* β-Ga2O3 (space group C2/m), Si on Ga's site next to Zn on Ga's site, charge +1, spin 1/2, on the Ga site with 4 O at a mean 1.84 Å and the Ga site with 4 O at a mean 1.84 Å, about C1 symmetry, nucleus: Ga with 4 O at 1.82 to 1.87 Å, 3.25 Å from the atom with the most spin: HSE06 (remark: the isotropic part lacks core polarization) gallium-69 contact hyperfine constant -25.4 MHz, dipolar hyperfine coupling T(⁶⁹Ga) (A∥ = A$_{iso}$ + 2T) 0.54 MHz
* loss of H⁺ from [Pb(C$_2$HO$_4$)(H$_2$O)$_2$]⁺ to give [Pb(C$_2$O$_4$)(H$_2$O)$_2$] in water, ligand, in any protonation state: oxalate: r2SCAN-D4/SMD//B3LYP-D4 with no outer waters and a literature proton hydration energy (remark: the same calculation in ωB97M-V/SMD missed its lab check; the method's mean absolute error on like measurements is 4.0 log units) acid ionization constant (pK_a) at 25 °C -0.9